First-principles data

formula & space group & method & remark & energy of mixing from Ba5Nb4O15 and Sr5Nb4O15 in the P-3m1 structure [meV/atom] \\
\hline
Ba2Sr3Nb4O15 & P3m1 & r²SCAN0 & doubtful: it includes the strain energy of another functional's geometry & 4.614 \\